single Ru atom on free-standing monolayer 1H-WSe2 with a single W vacancy (at the transition state for passing through) was studied in r2SCAN+rVV10 (remark: the saddle is unconfirmed), where its atom height above the monolayer mid-plane equals 2.24 Å, its q_Bader(Ru) equals 0.36 e, its Hirshfeld spin population of Ru, N↑ − N↓ equals 1.26 Bohr magnetons, its M_tot equals 2 Bohr magnetons, its shortest ruthenium–selenium distance equals 2.29 Å and its deformation energy of the sheet equals 0.72 eV.